DFT results

Formula  Space group  Case  Method  n-type DOS effective mass md* at the HSE06 level [m_0]
MgZnSe2  I-42d  -  HSE06 with spin-orbit coupling where it matters, at 300 K  0.18
rhombohedral ordered ZnSe0.75S0.25  R3m, no. 160  -  HSE06 with spin-orbit coupling where it matters, at 300 K  0.16
spinel ZnIn2O4  -  -  HSE06 with spin-orbit coupling where it matters, at 300 K  0.24
monoclinic MgGa2GeO6  P2_1/c, no. 14  carriers: electrons  HSE06 with spin-orbit coupling where it matters, at 300 K  0.32
tetragonal ordered InSb0.5P0.5  I-42d, no. 122  -  HSE06 with spin-orbit coupling where it matters, at 300 K  0.05
monoclinic Be2Si2AsP3  C2, no. 5  -  HSE06 with spin-orbit coupling where it matters, at 300 K  0.39
monoclinic Be2Sn2SbP3  C2, no. 5  -  HSE06 with spin-orbit coupling where it matters, at 300 K  0.74
trigonal SrCa2O3  P-3m1, no. 164  -  HSE06 with spin-orbit coupling where it matters, at 300 K  1.26
monoclinic InAlTe3  Cc, no. 9  -  HSE06 with spin-orbit coupling where it matters, at 300 K  0.54
SrIn2P2  P63/mmc  -  HSE06 with spin-orbit coupling where it matters, at 300 K  0.11
orthorhombic Mg2ZnSe2S  Cmc2_1, no. 36  -  HSE06 with spin-orbit coupling where it matters, at 300 K  0.21
Ba3Sn2S7  P21/c  -  HSE06 with spin-orbit coupling where it matters, at 300 K  1.78